DFT results

| Crystal | Functional | Remark | ΔEc (PbS relative to BaZrN2) [eV] |
|---|---|---|---|
| Fm-3m PbS(100) on P4/nmm BaZrN2(001) | r2SCAN+rVV10 with HSE06 band edges | this method missed its lab check | -0.69 |